With r2SCAN, we obtain for the (V_{O}–Zr_{Y}) defect complex in cubic Y2O3 (defect charge +1, Y site with CN = 6, host d(Y–O) = 2.25–2.33 Å) (remark: such values missed their lab check) an O 1s binding energy shift from the defect-free crystal in the initial-state approximation, for one atom 2.2 Å from the defect centre (lower value of 2 site types at this distance) of 0.56 eV, an initial-state O 1s core-level binding energy shift relative to the pristine crystal for an atom 2.2 Å from the defect center (higher value of 2 inequivalent site types at that distance) of 0.62 eV, an O 1s initial-state CLS (binding-energy scale, perfect-crystal reference) of one atom at a distance of 2.5 Å from the defect centre of 0.69 eV, an O 1s initial-state CLS (binding-energy scale, perfect-crystal reference) of one atom at a distance of 2.7 Å from the defect centre of 0.67 eV, an O 1s initial-state CLS (binding-energy scale, perfect-crystal reference) of one atom at a distance of 3.1 Å from the defect centre of 0.68 eV and an O 1s initial-state CLS (binding-energy scale, perfect-crystal reference) of one atom at a distance of 3.3 Å from the defect centre of 0.31 eV.